compound	symmetry	case	functional	remark	result
hcp elemental lithium	P6_3/mmc	point defect W_{Li}, 1/48 substitution	GGA-PBEsol	-	density of states within about 0.4 eV of the Fermi energy 0.514 states/eV per atom
Hf2Zr2N3	R3m	O substituting for N (next to 3 Hf and 3 Zr), under -0.8% of biaxial strain in the (0001) plane (on the ordered crystal's own axes), 1 in 12	GGA-PBE	doubtful: the average over energy may be far from the value at the Fermi level itself, and can even change the other way	density of states within about 0.4 eV of the Fermi energy 0.441 states/eV per atom
MgBC	P-6m2	Cl substituting for B, 25% Cl	GGA-PBEsol	doubtful: the average over energy may be far from the value at the Fermi level itself, and can even change the other way	density of states within about 0.4 eV of the Fermi energy 0.007 states/eV per atom
As2MgSn	R3m	-	GGA-PBEsol	doubtful	density of states within about 0.4 eV of the Fermi energy 0.121 states/eV per atom
LaMnSi2	Cmcm	point defect V_{La}^×, calculated in a cell of 32 atoms	vdW-DF	-	density of states within about 0.4 eV of the Fermi energy 0.532 states/eV per atom; spin polarisation of the electronic states near the Fermi level -19.91 %; total magnetization of the cell 14.13 μ_B; maximum site-projected spin moment 1.877 μ_B
Ag3Au3Li2	P-6m2	point defect Ga_{Li} (site 2 of 2), with 25% gallium	GGA-PBE	doubtful: the k-mesh, or the interpolation on it, may be too coarse	density of states within about 0.4 eV of the Fermi energy 0.303 states/eV per atom
ordered TaAs0.5P0.5	P-6m2	-	GGA-PBE	-	density of states within about 0.4 eV of the Fermi energy 0.176 states/eV per atom
CuNi	P4/nmm	-	GGA-PBEsol	-	density of states within about 0.4 eV of the Fermi energy 0.956 states/eV per atom; spin polarisation of the electronic states near the Fermi level -39.02 %; maximum site-projected spin moment 0.395 μ_B